DFT results

1. amorphous In-Ga-Zn-O (In:Ga:Zn = 1:1:2), O atom (bonded to 1 In, 1 Ga and 1 Zn; 2.83 Å from the defect) at an O vacancy holding two H (charge 0; as two H on metals; the missing O was bonded to 1 In, 1 Ga and 2 Zn; nearest metals In at 1.9 Å, Zn at 2.4 Å, Zn at 2.4 Å, Ga at 2.7 Å and Zn at 3.4 Å): HSE06 on r2SCAN geometries (remark: such values missed their lab check; a learned potential made the glass; includes a lasting rearrangement of the glass) quadrupole coupling C_Q of ¹⁷O 5.25 MHz
2. Si in place of Hf at the 180° domain wall on (010) in polar orthorhombic (Pca21) HfO2, with the tetragonal pattern reversed and the polar layers in register, which is locally Pbca, charge 0, defect at (0, 0, 0) of the non-polar parent's cell, one defect per 53 Å² of wall: r2SCAN+rVV10 (remark: not checked against measurements) binding energy to the wall (positive if they attract) 0.010 eV, size of its energy difference between the two domains 0.000 eV
3. hydrogen at a Σ3 (110) twist grain boundary in body-centered cubic molybdenum, interstitial dopant, areal concentration 2.37×10¹⁸ m⁻²: LAK + Landauer transport (remark: the same calculation in r2SCAN missed its lab check on pure metals' clean boundaries; may not be converged) specific resistance added to the clean boundary's 0.043 fΩ m², specific resistance 0.835 fΩ m², mean electron reflection probability 48.1 %, Landauer conductance per area 0.5765 ×10¹⁵ S/m²
4. antipolar Pbca HfO2 (100) slab in vacuum (6 cation layers), 2 O removed from each face of the 26 Å² slab cell with 2 F added for each one, indexed using cell edges of 10.0, 5.2 and 5.0 Å: HSE06 on r2SCAN+rVV10 geometries (remark: not checked against measurements) surface energy (mean of both faces, relative to the crystal and free HF and H2O at 0 K) -0.96 J/m², energy relative to the bulk monoclinic (P21/c) phase and free HF and H2O at 0 K -205.5 meV per cation, energy of the crystal that it was cut from relative to the bulk monoclinic (P21/c) phase 57.8 meV per cation, energy change from the bare film (per O replaced by 2 F, taking up HF and giving off H2O, negative if favorable) -2.391 eV, magnitude of the difference between its faces' vacuum levels 0.00 eV, change in ionisation energy from the bare film (from the bulk band edge, mean of both faces) -0.06 eV
5. aqueous cleavage of the Si-Si bond of Si(SiH3)(PH2)(OH)-SiH3 (a cluster model of silicon with phosphorus) by HF, associative attack at 1 molar etchant, with 3 more water molecules included explicitly: ωB97M-V/SMD//B3LYP-D4 (remark: this method missed its lab check; the change with temperature is unreliable) Gibbs energy barrier at 80 °C (largest rise from the reactants or any minimum reached first) 102.9 kJ/mol, log10 of the Eyring rate per bond in s⁻¹ (80 °C, 1 mol/L of etchant) -2.3
6. amorphous SiOCN with 11% H (modelled as Si40O40N18C10H14), reaction Si-C + NH3 → Si-NH2 + H-C of one molecule with one Si-C bond, at one 1.89 Å bond picked for a low transition state, with the attacked Si bonded to 2 O, 1 N and 1 C, and the leaving C to 2 H and 2 Si at angles of 101°, 111° and 118° to the bond: PBE0-D3(BJ) on r2SCAN+rVV10 geometries (remark: the same calculation in r2SCAN+rVV10 missed its lab check on reaction energies; the glass is a bond-switching model) reaction energy (from the free gas and the empty glass, negative if favourable) -1.02 eV
7. the reaction HI* + O* → OH* + I* on Al/Sc-terminated Al3Sc(111): r2SCAN+rVV10//rev-vdW-DF2 (remark: not checked against measurements) reaction energy (each species adsorbed separately) -0.83 eV
8. a-InGaZnO4 at a low density of 5.24 g/cm³, O atom (neighbours Ga at 1.89 Å (which has 4 O), Ga at 2.00 Å (3 O), In at 2.16 Å (5 O); 2.86 Å from the defect) at an O vacancy (charge 0; the missing O was bonded to 1 Ga and 2 Zn; nearest metals Ga at 1.4 Å, Zn at 1.6 Å, Zn at 2.4 Å, Zn at 3.2 Å and In at 3.5 Å): r2SCAN with a full core hole (remark: such values missed their lab check; a learned potential made the glass) shift of the onset of the O K-edge absorption (relative to the same atom without the defect) -0.71 eV, shift of the centroid of the O K-edge absorption (relative to the same atom without the defect) -0.09 eV